Task: estimate the r2SCAN result for the (0 1 0) facet of ordered PtGe0.5Si0.5 [Pmc21] (6.1 Å thick layer) (remark: doubtful: it includes the strain energy of another functional's geometry).
Answer: γ_surf 1.77 J m⁻²

Q: What does LDA give for the (001) surface of TiGe2O6 [C2] (11.6 Å film) (remark: doubtful: it includes the strain energy of another functional's geometry)?
A: The γ_surf is 0.78 J m⁻².

Q: What does PBEsol give for the (0 0 1) facet of IrSi (iridium monosilicide) [P213] (4.7 Å thick layer)?
A: The γ_surf is 1.57 J m⁻².

Task: estimate the PET-OMat-S (machine-learned potential) result for the (11-20) facet of HfTaN2 [P-6m2] (4.6 Å thick layer).
Answer: γ_surf 2.11 J m⁻²

Task: estimate the SevenNet-0 (machine-learned potential) result for the (1 0 0) facet of ordered Sn0.5Si0.5O2 [P-421m] (9.1 Å thick layer).
Answer: γ_surf 0.71 J m⁻²

Q: What does LDA give for the (11-20) facet of ordered Mg0.25Cd0.25Zn0.5O [P3m1] (5.0 Å thick layer) (remark: doubtful: it includes the strain energy of another functional's geometry)?
A: The γ_surf is 1.35 J m⁻².

Task: estimate the PBEsol result for the (010) surface of AlTaO4 [Pbcn] (16.9 Å film).
Answer: γ_surf 1.40 J m⁻²

Task: estimate the LDA result for the (1 1 0) facet of B2 CoFe [Pm-3m] (4.0 Å thick layer) (remark: doubtful: it includes the strain energy of another functional's geometry).
Answer: γ_surf 2.99 J m⁻²

Task: estimate the PBEsol result for the (0 1 0) facet of CoNiGeSi [Pmc21] (5.8 Å thick layer).
Answer: γ_surf 2.27 J m⁻²

Q: What does PET-OMAD-S (machine-learned potential) give for the (0001) facet of In3Sr [P63/mmc] (10.0 Å thick layer)?
A: The γ_surf is 0.55 J m⁻².

Q: What does PBE give for the (10-10) facet of La2Sn [P63/mmc] (9.8 Å thick layer)?
A: The γ_surf is 0.82 J m⁻².

Task: estimate the PBE result for the (1 1 0) facet of LaB6 (lanthanum hexaboride) [Pm-3m] (11.7 Å thick layer) (remark: doubtful: it includes the strain energy of another functional's geometry).
Answer: γ_surf 2.79 J m⁻²

Task: estimate the rigid-ion Morse (force field) result for the (1 0 0) facet of Li2MgZrO4 [I-4m2] (6.3 Å thick layer).
Answer: γ_surf 1.36 J m⁻²

Q: What does PBE give for the (100) surface of Co3NiSi4 [P21] (8.9 Å film)?
A: The γ_surf is 2.23 J m⁻².

Q: What does LDA give for the (1 0 0) facet of ordered In0.5Ga0.5As0.5Sb0.5 [Pmm2] (15.3 Å thick layer) (remark: doubtful: it includes the strain energy of another functional's geometry)?
A: The γ_surf is 0.55 J m⁻².

Task: estimate the PBE result for the (0 0 1) facet of rocksalt vanadium carbide (18.8 Å thick layer).
Answer: γ_surf 1.18 J m⁻²
In the lab, VC (Fm-3m) shows a mean surface energy of 1.35 J/m².